Simulation summary

Task: estimate the r2SCAN result for C substituting for La in rhombohedral LaAlO<sub>3</sub> [R-3c].
Answer: net atomic charge of C from Bader analysis, defect charge state +1 2.30 e, net atomic charge of C from Bader analysis, defect charge state -1 1.12 e, net atomic charge of C from Bader analysis, defect charge state -2 0.38 e and net atomic charge of C from Bader analysis, defect charge state -3 -0.09 e